DFT results

Cs2AgAuCl2Br4 [I4/mmm], Se_{Cl}, sublattice concentration 1/8 / GGA-PBEsol (remark: doubtful) / substitution energy: 2.34 eV
sudovikovite (platinum diselenide), Sb_{Pt}, sublattice concentration 1/9 / HSE06+D3(BJ) (remark: doubtful: it relaxed to a cell whose proportions differ from the given one's by over 8%) / substitution energy: 1.30 eV
Nb4VRu [P4/mmm], Pd substituting for Ru, 1 in 4 / HSE / substitution energy: 0.90 eV
Ir4InSe8 [I-4m2], Pt substituting for Ir, 1 in 8 / MACE-MPA-0 (machine-learned potential) / substitution energy: -0.25 eV
SrLaAuGe [F-43m], Al_{Ge}, sublattice concentration 1/8 / PET-MAD-S 1.6 (machine-learned potential) / substitution energy: 1.10 eV
Zr5Rh2Pt [Fmmm], Fe_{Rh}, sublattice concentration 1/8 / SOGGA11 (remark: doubtful: it includes the strain energy of another functional's geometry) / substitution energy: 1.09 eV
D019 Ti3In [P63/mmc], Al substituting for Ti, 1 in 18 / r²SCAN / substitution energy: -0.20 eV
Nb3Ir [Pm-3n], Lu_{Nb}, sublattice concentration 1/24 / GGA-PBEsol (remark: doubtful) / substitution energy: 0.66 eV
Sr2Zn2As3 [C2/m], Al_{Zn} (site 1 of 2), sublattice concentration 1/12 / N12 (remark: doubtful: it includes the strain energy of another functional's geometry) / substitution energy: 0.15 eV
AgCu5P [P4/mmm], Te_{P}, sublattice concentration 1/4 / vdW-DF2 (remark: doubtful: it includes the strain energy of another functional's geometry) / substitution energy: 0.90 eV
Ba3In2O6 [I4/mmm], Lu substituting for Ba (8-fold site), 1 in 9 / PET-OMat-S (machine-learned potential) / substitution energy: -1.61 eV
RuCu3Al8 [Pm-3m], Cd_{Al}, sublattice concentration 1/32 / r2SCAN+rVV10 / substitution energy: 1.06 eV
Sc4RhPd3 [P4/mmm], Ni_{Pd} (next to 6 Pd and 8 Sc), sublattice concentration 1/12 / HSE / substitution energy: 1.12 eV
MgCd3Te4 [Amm2], Cu_{Cd} (site 1 of 2), sublattice concentration 1/12 / LDA (remark: doubtful: it includes the strain energy of another functional's geometry) / substitution energy: 1.25 eV
Cu3AsSe4 [P-43m], Br_{Se}, sublattice concentration 1/16 / GGA-PBEsol / substitution energy: -0.31 eV
AgAlO2 [Pna21], Co substituting for Ag, 1 in 8 / MS1 (remark: doubtful: it includes the strain energy of another functional's geometry) / substitution energy: -0.23 eV
CoHfF6 [Fm-3m], Cu_{Co}, sublattice concentration 1/4 / r²SCAN (remark: doubtful: the run may have ended in a false, metastable or unconverged electronic or spin state) / substitution energy: 0.78 eV
Sc2Ru3Co [R-3m], Au substituting for Co, 1 in 4 / r²SCAN / substitution energy: 0.08 eV
LaZn2Al2 [I4/mmm], Ga_{Al}, sublattice concentration 1/10 / AM05 (remark: doubtful: it includes the strain energy of another functional's geometry) / substitution energy: -0.17 eV
Cs2PdBi2 [C2/c], K_{Cs} (18-fold site), sublattice concentration 1/12 / r2SCAN+SOC (remark: doubtful: it includes the strain energy of another functional's geometry) / substitution energy: 0.32 eV
SnGe3S2Te2 [Pm], Sb_{Ge} (next to 1 S), sublattice concentration 1/12 / r²SCAN (remark: doubtful: it includes the strain energy of another functional's geometry) / substitution energy: 0.73 eV
BeP2 (beryllium diphosphide) [C2/c], Rh_{P} (site 1 of 5), sublattice concentration 1/16 / r²SCAN / substitution energy: 1.31 eV
2H-ScCuO2, Sr_{Sc}, sublattice concentration 1/8 / r²SCAN / substitution energy: 4.21 eV
Cs2Li2HfSe4 [C222], Sr_{Cs}, sublattice concentration 1/8 / r2SCAN+D3(BJ) (remark: doubtful: it includes the strain energy of another functional's geometry) / substitution energy: 1.18 eV
ramsdellite titanium dioxide [Pnma], Rh_{Ti}, sublattice concentration 1/8 / r²SCAN / substitution energy: 7.87 eV
TiAlN2 [I-42d], Ga substituting for Al, 1 in 8 / optB88-vdW (remark: doubtful: it includes the strain energy of another functional's geometry) / substitution energy: 2.26 eV
TlPdF3 [Pm-3m], In_{Tl}, sublattice concentration 1/8 / r²SCAN / substitution energy: 0.58 eV
Y2Pt3AlGe4 [P-4m2], In_{Ge} (site 3 of 3), sublattice concentration 1/16 / GGA-PBEsol / substitution energy: 1.06 eV
Ag3In [C2/m], Ga_{In}, sublattice concentration 1/8 / r2SCAN+SOC (remark: doubtful: it includes the strain energy of another functional's geometry) / substitution energy: 0.32 eV
In2CuMnS4 [I-42m], Zn_{In}, sublattice concentration 1/8 / r²SCAN (remark: doubtful: the cells may differ in a second way, such as a distortion that only some of them made, so their differences needn't come from the stated change) / substitution energy: -1.51 eV
CuHfNS [R-3m], As_{S}, sublattice concentration 1/8 / optB86b-vdW (remark: doubtful: it includes the strain energy of another functional's geometry) / substitution energy: 1.91 eV
RuNiCu8Al2 [P3m1], Au substituting for Ni, 1 in 4 / r²SCAN / substitution energy: 0.48 eV